Calculated properties

1. Br₄I₂InRb₂Sc (space group P-1): DFT (LDA) (remark: doubtful: it includes the strain energy of another functional's geometry) E_mix (ref. Rb₂ScInI₆ and Rb₂ScInBr₆, both R-3) -7.240 meV/atom